Simulation summary

amorphous oxide with a metal composition of In:Ga:Zn = 2:1:1, O atom (neighbours Ga at 1.83 Å (which has 4 O), In at 2.09 Å (5 O), In at 2.18 Å (6 O); 2.47 Å from the defect) at an O vacancy with one H 2.6 Å away (charge -1; as H on metal; the missing O was bonded to 3 In; the metals nearest to the vacant site are In at 1.7 Å, In at 1.8 Å, In at 2.3 Å, In at 3.1 Å and Ga at 3.4 Å); DFT-r2SCAN (remark: not checked against measurements; a learned potential made the glass; it may ionize in a larger cell; metals trap two of the electrons, and in HSE06 such forms are almost never as stable as charge +1; without the cell's charged background, about 0.2 eV higher per unit of positive charge; with the core hole its sign may differ); initial-state ΔBE(O 1s) vs. the O mean in the defect-free film -0.47 eV; O 1s BE shift (initial state only, same atom, defective minus pristine) -0.52 eV